r2SCAN+SOC gives tetragonal AgPd2Sc2 in P4/mbm, tetragonal (remark: doubtful: it includes the strain energy of another functional's geometry) a formation energy of -0.72 eV/atom.

AM05 gives a P substitutional on N in rock salt CeN (doped with 25% phosphorus) a density of states within about 0.4 eV of the Fermi level of 2.346 states/eV per atom and a largest spin moment on one atom of 0.000 μB.

vdW-DF3-opt1 gives a (010)-oriented surface of orthorhombic IrCaSr2 in Pnma, orthorhombic (14.5 Å thick film) a computed band gap of 0.00 eV.

PBEsol+DMFT gives rhombohedral perovskite CuLaO3 a largest lasting moment of a d shell in the paramagnet of 0.108 μB and a largest instantaneous moment of a d shell of 0.941 μB.

PBEsol predicts that a neutral Mo monovacancy in hexagonal Ru3Mo2W in P-6m2, hexagonal (54-atom cell, μ_i = μ_i(pure element)) has a formation energy of 2.77 eV.

HSE12 predicts that a (100)-oriented surface of monoclinic InAg5Au4 in C2/m, monoclinic (14.5 Å thick film) (remark: doubtful: the k-mesh, or the interpolation on it, may be too coarse) has a work function of 4.37 eV.

r2SCAN predicts that orthorhombic SnAg5Sc6 in Immm, orthorhombic has a computed band gap of 0.00 eV.

r2SCAN gives a Ga substitutional on Si (site 3 of 4) in monoclinic SnSi2N4 in Pm, monoclinic (1 out of 8) a net spin moment of the cell of 1 μB and a largest spin moment on one atom of 0.114 μB.

HSE06 gives a (010)-oriented surface of monoclinic TaSiC2 in Cm, monoclinic (8.1 Å thick film) a computed band gap of 0.00 eV.

PET-MAD-S 1.6+D3(BJ) (machine-learned potential) gives In2TeS in R3m a shear modulus (Hill average) of 14.32 GPa, a Young's modulus (Hill average) of 36.77 GPa, an elastic constant C11 of 62.10 GPa, an elastic constant C12 of 22.38 GPa, an elastic constant C13 of 14.31 GPa and an elastic constant C33 of 38.52 GPa.

HSE06 gives a neutral B interstitial in triclinic AlAg7 in P-1, triclinic (periodic cell with 24 atoms) a density of states within about 0.4 eV of the Fermi level of 0.214 states/eV per atom.

MS1 gives a film with its surfaces parallel to the (0001) planes of MnCr2 (~12 Å slab cut parallel to {111} of the cubic parent structure, with W occupying the outermost Cr sites) (remark: doubtful) a work function of 3.79 eV.

LDA gives a Sn substitutional on Nb in trigonal NbS in P3m1, trigonal (1 out of 18) (remark: doubtful: it includes the strain energy of another functional's geometry) a substitution energy of 3.52 eV.

HSE06 predicts that Ge substituting for Te in NiAs-type MgTe in P63/mmc (1 in 24) has a computed widest gap near the Fermi level of 0.880 eV, a computed gap between filled and empty levels of 0.880 eV and a net spin moment of the cell of 2 μB. When undoped MgTe (phase not stated) is measured, the band gap is 3.49 eV.

SOGGA predicts that a neutral Ti monovacancy (site 7 of 7) in triclinic VTi7C2N6 in P1, triclinic (32-atom cell, μ_i = μ_i(pure element)) (remark: doubtful: it includes the strain energy of another functional's geometry) has a formation energy of 5.79 eV.

DD-r2SCANH predicts that a neutral F monovacancy (site 3 of 3) in monoclinic MoMgF5 in C2/c, monoclinic (periodic cell with 28 atoms) (remark: not the ground state) has a computed widest gap near the Fermi level of 4.940 eV, a computed gap between filled and empty levels of 4.940 eV, a net spin moment of the cell of 13 μB and a largest spin moment on one atom of 2.350 μB.

r2SCAN predicts that a (100)-oriented surface of orthorhombic Sn5In2 in Immm, orthorhombic (6.7 Å thick film) has a work function of 4.14 eV.

BEEF-vdW predicts that a P substitutional on S (next to 1 Cd and 3 Mg) in monoclinic Cd3Mg2S3Se2 in Cm, monoclinic (1 out of 9) (remark: doubtful: it includes the strain energy of another functional's geometry) has a substitution energy of 3.03 eV.

PBEsol predicts that hexagonal MoWTa2P4 in P-6m2, hexagonal has a bulk modulus of 230 GPa.

HSE12s predicts that a neutral C vacancy (site 3 of 3) in HfTi3Mo4C8 in P2/m (32-atom cell) has a density of states within about 0.4 eV of the Fermi level of 0.263 states/eV per atom.

LDA gives a Ni substitutional on B in zinc blende BAs (1 out of 27) a computed gap between filled and empty levels of 0.000 eV.

PBEsol predicts that tetragonal PdSrSb in I41md, tetragonal has a bulk modulus of 65 GPa.

PET-OMat-S+D3(BJ) (machine-learned potential) gives monoclinic ScClI2 in C2/m, monoclinic a lowest optical phonon at the zone centre (negative if imaginary) of 43.21 cm⁻¹.

r2SCAN predicts that a neutral native B interstitial in rhombohedral PbB2ZrO6 in R-3, rhombohedral (periodic cell with 30 atoms) has a net spin moment of the cell of 1 μB and a largest spin moment on one atom of 0.092 μB.